Computed values

PBEsol on r²SCAN geometries run on Ni2Si [Pnma], dissolved Zr, rich limits set by the pure elements or spontaneous vacancies, ignoring other compounds (remark: the same calculation in r2SCAN missed its lab check; this route is in doubt) finished: equilibrium activation energy Q for diffusion via Ni vacancies in the Ni-rich limit, measured from its lowest-energy site = 4.20 eV, equilibrium E_a for Ni-vacancy-assisted diffusion from the ground-state site, Si-rich = 1.71 eV
r2SCAN run on orthorhombic nickel monosilicide (NiSi) [Pnma], Hf dissolved, chemical-potential range limited by precipitation of the pure elements or by vacancies forming spontaneously, without other compounds as competing phases (remark: this method missed its lab check; this route is in doubt) finished: equilibrium activation energy Q for diffusion via Ni vacancies in the Ni-rich limit, measured from its lowest-energy site = 5.99 eV, equilibrium E_a for Ni-vacancy-assisted diffusion from the ground-state site, Si-rich = 3.15 eV
r2SCAN run on trigonal Al3Ni2 [P-3m1], Zr dissolved, chemical-potential range limited by precipitation of the pure elements or by vacancies forming spontaneously, without other compounds as competing phases (remark: this method missed its lab check; this route is in doubt) finished: equilibrium activation energy Q for diffusion via Ni vacancies in the Ni-rich limit, measured from its lowest-energy site = 6.82 eV, equilibrium E_a for Al-vacancy-assisted diffusion from the ground-state site, Ni-rich = 2.75 eV, equilibrium E_a for Ni-vacancy-assisted diffusion from the ground-state site, Al-rich = 2.58 eV, equilibrium activation energy Q for diffusion via Al vacancies in the Al-rich limit, measured from its lowest-energy site = 3.84 eV